First-principles data

r2SCAN+rVV10 gives Ni$_{2}$TaTe$_{3}$ (space group No. 11) a spin polarization of the current (negative for minority spin) of 0.0 %, a √⟨v_F²⟩ of 2.99 10⁵ m/s, an ω$_{p}$,min over all directions of 0.65 eV, a product of bulk resistivity and electron mean free path of 42.9 10⁻¹⁶ Ω m², a best-axis resistivity scaling figure of merit ρ$_{0}$ × λ of 18.1 10⁻¹⁶ Ω m² and a ρ$_{0λ}$ along the worst transport axis of 278.9 10⁻¹⁶ Ω m². r2SCAN gives RbPb2Ta3O10 (space group Amm2) a ΔE$_{f}$ of -2.6 eV per atom. HSE06 predicts that Tl$_{2}$PoBr$_{6}$ (space group No. 225) has a theoretical energy band gap of 3.0 eV. r2SCAN gives Rb$_{2}$BeTiO$_{4}$ (space group No. 216) a ΔE$_{f}$ of -2.7 eV per atom. r2SCAN gives KCdScTe3 (space group Cmcm) a static k value of 21. r2SCAN+rVV10 predicts that Rb$_{2}$SnI$_{2}$Br$_{4}$ (space group No. 87) has a magnetic moment of 0.0 Bohr magnetons per atom. r2SCAN predicts that KLi$_{2}$ThP$_{2}$ (space group No. 166) has a theoretical density of 3.82 g/cm3, a formation energy with respect to competing phases of 47 meV per atom, an E$_{coh}$ per atom of 3.76 eV per atom and a N(E$_{F}$) of 0.38 per eV per atom. optB86b-vdW gives Br2 H2 Th1 (space group Cmcm, #63) a ΔE$_{f}$ of -1.0 eV per atom. a thermal average over PBEsol's bands (fitted to HSE06's) predicts that Rb$_{2}$ScInO$_{4}$ (space group No. 10) (carriers: electrons) has a HSE06 conductivity effective mass of electrons of 0.361 m₀. r2SCAN gives TbHgPb (space group No. 65) a ΔE$_{f}$ of -0.5 eV per atom. r2SCAN+rVV10 predicts that Ba$_{2}$AsCl (space group No. 194) has a V/N of 36 Å3/atom. r2SCAN+rVV10 gives magnesium iodate (space group No. 143) a theoretical density of 4.97 g/cm3, a formation energy with respect to competing phases of 18 meV per atom and an E$_{coh}$ per atom of 3.44 eV per atom. r2SCAN gives Zr$_{2}$ZnGa$_{3}$Al$_{2}$ (space group No. 107) a room-temperature resistivity of 14 μΩ-cm. r2SCAN+rVV10 gives Ti3TaC2N2 (space group R-3m) a ΔE$_{f}$ of -1.5 eV per atom. r2SCAN+rVV10 with independent particles and HSE06's gap, where absorption reaches 1 per μm predicts that NbBrCl$_{3}$ (space group No. 12) (remark: 0.59 eV above the gap) has a photon energy at α = 1 × 10⁴ cm⁻¹ of 2.62 eV. r2SCAN+rVV10 gives Sc$_{2}$SiCl$_{2}$ (space group No. 164) a ΔE$_{f}$ of -1.7 eV per atom.